Computed values

According to r2SCAN, LiCa3Zr3TaO12 in #4 has a shear modulus of 86 GPa and a Young's modulus of 218 GPa.
According to r2SCAN+U, Ba2CuF6 in #64 has a shear modulus of 24 GPa and a Young's modulus of 63 GPa.
At the r2SCAN level, V2WO8 in #8 shows a shear modulus of 49 GPa and a Young's modulus of 126 GPa.
At the r2SCAN level, Mg3MoO6 in #146 shows a shear modulus of 79 GPa and a Young's modulus of 202 GPa.